First-principles data

MS-PBEl predicts that SrCa₄MgO₆ [C2/m] has a 50th-percentile optical transition energy of 9.459 eV. DFT-r2SCAN gives BaCoSn₃ [I4mm] a mass density of 7.244 g/cm^3, an average nearest-neighbor distance of 2.717 Å, a lattice constant a of 4.798 Å, a unit-cell edge length c of 11.00 Å and a ⟨d⟩ from the Co site to its 5 NNs of 2.558 Å. evGW@r2SCAN predicts that BaSr₃O₃ [Ima2] has a theoretical band gap E_g of 1.00 eV. DD-r2SCANH gives SiH3F [P21/c] (+2.25% shear strain between [001] and [010]) a theoretical band gap E_g of 10.51 eV. r2SCAN+rVV10 gives CSe₂ [P4₂/mnm] (P41212 starting geometry) a mass density of 3.146 g/cm^3, an average nearest-neighbor distance of 1.692 Å, a lattice constant a of 6.495 Å, a unit-cell edge length c of 4.252 Å and a shortest interatomic distance involving C of 1.692 Å. DFT-PBEsol predicts that Th3P4-type U₃Sb₄ (+2.4% (111) biaxial strain) has a maximum site-projected spin moment of 1.878 Bohr magnetons, a strain-induced change in total energy of 12.54 meV/atom and an avg. in-plane stress (+ = tension) of 3.187 GPa. When unstrained U3Sb4 (Th3P4 type, I-43d) is measured, the ordered moment is 2.36 μB (for U, U5-6 sites, net moment along [001]). DFT-r2SCAN gives Co₃Pt [I4/mmm] (-3% [001] uniaxial strain) a total magnetic moment per atom of 1.52 Bohr magnetons per atom. r2SCAN+D3(BJ) predicts that As2SSe2 [R-3m] has a lattice constant a of 3.710 Å, a unit-cell edge length c of 27.64 Å, a mass density of 5.139 g/cm^3, an average nearest-neighbor distance of 2.618 Å, a smallest first-neighbour distance of arsenic of 2.599 Å and a longest As bond length in the first coordination shell of 2.692 Å.